Simulation summary

## S at the coincidence interface of Mo(110) with TiN(001), one solute atom per 0.84 nm², matched at 12:10 surface cells, rotated by 26.2°, TiN strained by -1.9% and -4.1%
GGA-PBEsol results
remark: not checked against measurements; an idealized interface, with no sites tried inside the TiN
segregation energy at the most stable site, relative to a substitutional site in bulk Mo (negative = favorable segregation): -3.35 eV